DFT results

Compound & Space group & Case & measured & Functional & Remark & Magnetization M [μB per atom] \\
\hline
monoclinic Hf2TiVO8 (hafnium titanium vanadium oxide) & Cm & - & - & r2SCAN meta-GGA & - & 0.1 \\
monoclinic Co3Ni2 intermetallic & C2/m & (001)-oriented surface, 3.9 Å film & - & r2SCAN meta-GGA & - & 1.4 \\
hexagonal CoAg2Sn2 intermetallic & P-6m2 & (11-20)-oriented surface, 4.4 Å film & - & DFT (PBEsol) & - & 0.2 \\
half-Heusler NiMnSb (110) surface & F-43m & 10.4 Å film & - & DFT (PBE) & - & 1.3 \\
cubic Mn3Al intermetallic & Fm-3m & - & - & DFT (PBE) & not the ground state; doubtful: the run may have ended in a false, metastable or unconverged electronic or spin state & 0.7 \\
tetragonal Fe5Co4Ni intermetallic & P4/mmm & (110)-oriented surface, 4.0 Å film & - & r2SCAN meta-GGA & doubtful & 2.3 \\
rhombohedral FePd intermetallic & R-3m & (11-20)-oriented surface, 5.3 Å film & - & DFT (PBE) & - & 1.7 \\
trigonal Co4Ag5Sn3 intermetallic & P3m1 & - & - & DFT-LDA & - & 0.3 \\
orthorhombic MnZnPd2 intermetallic & Pmmm & (110)-oriented surface, 9.0 Å film & - & RPBE & - & 1.1 \\
B2 FeRh & Pm-3m & - & saturation moment per atom 1.85 μB (CsCl-type, polycrystal, 52.0 at.% Rh; high-temperature ferromagnetic phase, extrapolated to 0 K, magnetization) & optB88-vdW & - & 2.1 \\
Fe2Co5 intermetallic & - & (100)-oriented slab, about 8 Å thick ({310} on the underlying cubic axes) & - & r2SCAN meta-GGA & - & 2.2 \\
monoclinic MnWO4 (manganese tungsten oxide) & P2/c & (001)-oriented surface, 5.0 Å film & - & r2SCAN meta-GGA & - & 0.8 \\
bcc Fe (110) surface & - & 13.8 Å film & - & r2SCAN meta-GGA & - & 2.7 \\
tetragonal VZr2NbO8 (vanadium zirconium niobium oxide) & I-4 & - & - & LAK & - & 0.2 \\
TiO2 (titanium oxide) & - & (110)-oriented slab, about 10 Å thick, with Se for the outermost O & - & r2SCAN meta-GGA & - & 0.0 \\
trigonal CdMnTe2 (cadmium manganese telluride) & P3m1 & (11-20)-oriented surface, 9.0 Å film & - & DFT (PBEsol) & not the ground state & 1.2 \\